DFT results

With DFT-PBEsol, we obtain for Cu-for-Si substitution at the β-Si3N4(0001)/Si-terminated CoSi2(111) CSL interface (one solute atom per 0.49 nm², with Si3N4 strained -1.2% and -1.2% to fit a 4:1 surface-cell match at 0° rotation) (remark: not checked against measurements; an idealized interface, with no sites tried inside the Si3N4) a min E_seg vs. substitutional solute in bulk CoSi2 (E_seg < 0: segregation favored) of -0.41 eV. Calculations on S replacing Co at the Σ3 (112)[1-10] symmetrical tilt grain boundary in C1 CoSi2 (Co substitutional site, 1.2 Å off the boundary plane, 1 solute/1.04 nm²) with DFT (r2SCAN) (remark: not checked against measurements) yield a solute segregation energy, referenced to a substitutional site in bulk CoSi2 (negative values favour segregation) of 0.02 eV. With RPBE, we obtain for As substituting for Si at the coincidence interface of Si-terminated CoSi2(111) with Ti(0001) (one solute atom per 0.86 nm², matched at 7:12 surface cells, rotated by 10.9°, Ti strained by -2.2% and -2.2%) (remark: not checked against measurements; an idealized interface, with no sites tried inside the Ti; the partner has distorted; the interface was relaxed in a higher electronic state) a min E_seg vs. substitutional solute in bulk CoSi2 (E_seg < 0: segregation favored) of -0.61 eV. Calculations on Cu substituting for Co at the coincidence interface of Si-terminated CoSi2(111) with N-terminated WC-type TaN(0001) (solute substitution for Co at a distance of 1.5 Å from the interface plane, one solute per 0.86 nm², 7:12 surface-cell coincidence, 10.9° rotation, strain on TaN -2.2% and -2.2%) with DFT (r2SCAN) (remark: not checked against measurements; an idealized interface, with no sites tried inside the TaN; a lower structure may exist; the clean interface may be only metastable) yield a solute segregation energy, referenced to a substitutional site in bulk CoSi2 (negative values favour segregation) of -0.15 eV. Calculations on S substituting for Si at the coincidence interface of Si-terminated CoSi2(111) with N-terminated wurtzite AlN(000-1) (one solute atom per 1.10 nm², with AlN strained 0.7% and 0.7% to fit a 9:13 surface-cell match at 13.9° rotation) with DFT-PBEsol (remark: not checked against measurements; an idealized interface, with no sites tried inside the AlN) yield a min E_seg vs. substitutional solute in bulk CoSi2 (E_seg < 0: segregation favored) of -0.32 eV.